Calculations on H2 adsorbed on a full inhibitor layer of butylphosphonic acid (bound by BuPO3H2 + OH* → PC4H10O3* + H2O; 3.4 per nm²) on amorphous SiO$_{2}$ with 4.1 OH/nm² (1.45 nm² cell) with transition-state theory on r2SCAN+rVV10 (remark: this method missed its lab check on layers' densities and losses; one patch of a glass that a learned potential made; the slab has a lower form) yield a common logarithm of k$_{des}$ in s⁻¹ for the molecularly adsorbed species leaving intact at 350 °C of 13.1 and a common logarithm of k$_{des}$ in s⁻¹ for the molecularly adsorbed species leaving intact at 450 °C of 13.1.